DFT results

Crystal, Space group, System, Method, Remark, Calculated band gap in the photodiode [eV]
monoclinic silicon monoselenide, "P21/c, #14", "wavelength: 940, thickness: 600, diameter: 5, bias: 1.2, gap: HSE06, bands: hse06", "HSE06, with r2SCAN's spin-orbit correction", -, 1.02
monoclinic Al22 Mg7 O40, "Cm, #8", -, "HSE06, without spin-orbit coupling", -, 5.60
orthorhombic B2 C6 Ca1, "Fmm2, #42", -, "HSE06, without spin-orbit coupling", -, 1.02
orthorhombic Bi2 S2 Se1, "Pnma, #62", "wavelength: 940, thickness: 800, diameter: 10, bias: 2.8, gap: HSE06, bands: hse06", "HSE06, with r2SCAN's spin-orbit correction", -, 1.19
orthorhombic lead bismuth oxyiodide, "Cmcm, #63", -, "HSE06, with r2SCAN's spin-orbit correction", -, 2.50
PbBiO2Cl, Cmcm, -, "HSE06, with r2SCAN's spin-orbit correction", -, 2.89
ilmenite zinc metastannate, -, -, "HSE06, with r2SCAN's spin-orbit correction", -, 3.36
SrPt(BO3)2, R-3, -, "HSE06, with r2SCAN's spin-orbit correction", -, 4.01
triclinic Ba4 O9 Pt3, "P1, #1", -, "HSE06, with r2SCAN's spin-orbit correction", -, 3.30
BaSrPb2O6, Pmc21, -, "HSE06, with r2SCAN's spin-orbit correction", -, 1.08
pyrite-type tin dioxide, "Pa-3, #205", -, "HSE06, with r2SCAN's spin-orbit correction", -, 2.66
AgMgGaTe3, Cc, "wavelength: 213, thickness: 1200, diameter: 40, bias: 3, gap: HSE06, bands: semilocal", "HSE06, with r2SCAN's spin-orbit correction", -, 1.43
Cs2GeI2Cl4, I4/mmm, -, "HSE06, with r2SCAN's spin-orbit correction", -, 1.57
AuAsS, Pca21, -, "HSE06, with r2SCAN's spin-orbit correction", -, 0.83
orthorhombic In1 Se3 Y1, "Pnma, #62", "wavelength: 670, thickness: 2000, diameter: 20, bias: 3, gap: HSE06, bands: semilocal, shift: 0.5", "HSE06, with r2SCAN's spin-orbit correction and a shift set by hand", with an input set by hand, 1.68
Ca7SiN6, Pbcn, -, "HSE06, without spin-orbit coupling", -, 2.88